Computed values

Crystal & Symmetry & Theory & Result \\
\hline
AsB$_2$N & I-42d & r2SCAN & lowest zone-center optical phonon frequency (negative if imaginary) 267.1 cm^-1; direction-averaged lattice contribution to the thermal conductivity at 300 K 80.37 W m-1 K-1; 300 K lattice thermal conductivity (LTC) transverse to the c axis 80.76 W m-1 K-1; lattice thermal conductivity parallel to c (300 K) 79.60 W m-1 K-1; average κ$_L$ at 300 K (isotopically pure) 81.79 W m-1 K-1 \\
BaCuP & P6$_3$/mmc & optB88-vdW & lowest zone-center optical phonon frequency (negative if imaginary) 73.75 cm^-1 \\